At the MACE-MPA-0 (machine-learned potential) level, La$_3$Pd$_2$Ge$_4$ (C2/m, #12) (+1% uniaxial strain along [010]) shows an energy difference ΔE with respect to the unstrained lattice of 0.619 meV atom⁻¹ and a uniaxial stress (tension positive) of 0.851 GPa.